| Crystal | System | Method | Remark | Result |
|---|---|---|---|---|
| 4H-SiC | interstitial C (C_{i}), 4H polytype, charge -2, on the C site with 4 Si at 1.89 Å, atom: Si with 5 C at 1.84 to 1.97 Å, 2.0 Å from the defect | r²SCAN | - | ground-state Bader charge of Si 2.79 e; Bader charge difference Δq of Si (defective minus pristine crystal) 0.06 e |
| monoclinic (P21/c) Hf0.5Zr0.5O2 with Ce on 3.12% of the cation sites | stress-free, one quasi-random Zr16Hf15CeO64 cell | PBEsol | not checked against measurements | mean optical dielectric constant 5.21 |